DFT results

Ag5SbTe4 (C2/m)
functional: PET-MAD-S 1.6 (machine-learned potential)
heat of formation: 0.0 eV per atom

rhombohedral Ge<sub>2</sub>SSe (R3m)
functional: rVV10
unit cell dimension a: 3.815 Å
c-axis length: 23.41 Å
density ρ: 4.327 g/cm^3
average nearest-neighbor distance: 2.586 Å

orthorhombic VO<sub>2</sub> (vanadium dioxide) (Cmcm), (001) biaxial strain, ε = +2.25%
functional: GGA-PBEsol
DOS near E<sub>F</sub> (about ±0.4 eV): 0.419 states/eV per atom
near-E<sub>F</sub> spin polarization: 80.76 %
largest single-site spin moment (m<sub>max</sub>): 1.576 Bohr magnetons
strain energy: 8.367 meV atom⁻¹
⟨σ<sub>∥</sub>⟩ (tension positive): 5.540 GPa

tetragonal Pd<sub>3</sub>Co<sub>3</sub>Ni (I4mm)
functional: EAM (force field)
K<sub>0</sub>: 177 GPa

tetragonal Ag<sub>2</sub>Rh<sub>5</sub> (I4/mmm)
functional: HSE06 hybrid DFT
average volume per atom: 15 Å^3/atom

rhombohedral KBiSTe (R3m)
functional: r2SCAN meta-GGA
elastic modulus C<sub>33</sub>: 50.30 GPa
elastic modulus C<sub>44</sub>: 21.03 GPa
ν (Hill average): 0.259
longitudinal wave velocity of the polycrystalline aggregate: 3.350 km/s
transverse wave speed c<sub>T</sub> in a polycrystalline solid: 1.912 km/s
Θ<sub>D</sub> (elastic): 199.3 K

monoclinic C<sub>4</sub>H<sub>6</sub>N<sub>6</sub>O<sub>3</sub> (C2/c)
functional: HISS
theoretical E<sub>g</sub>^dir: 3.947 eV

orthorhombic Ti<sub>2</sub>N<sub>2</sub>S (Cmc2<sub>1</sub>), +2% strain along the [001] axis, no transverse cell relaxation
functional: HSE06 hybrid DFT
theoretical E<sub>g</sub>^dir: 2.231 eV